Simulation summary

When AgCuY (space group P21/c) is calculated with DFT (r2SCAN), the absorption of a small sphere in water (400 to 700 nm) is 27 μm²/μm³ and the absorption of a small sphere in water (700 to 1350 nm) is 4.7 μm²/μm³.